Relaxed structures from a DFT study of a free-standing 0.45 nm thick (0001) film of Re (P63/mmc); 2 atomic layers

They can include metastable forms, forms that only their symmetry keeps from distorting, and reference structures, such as a clean host or a free molecule. Many lattices were held, and may come from another functional.

A film (2 Re atoms), relaxed in PBEsol:
2
Lattice="2.7583 0 0 1.3791 2.3887 0 0 0 17.2" pbc="T T F"
Re 2.758 1.592 7.584
Re 1.379 0.796 9.616

A film (2 Re atoms), relaxed in r2SCAN:
2
Lattice="2.7583 0 0 1.3791 2.3887 0 0 0 17.2" pbc="T T F"
Re 2.758 1.592 7.589
Re 1.379 0.796 9.611
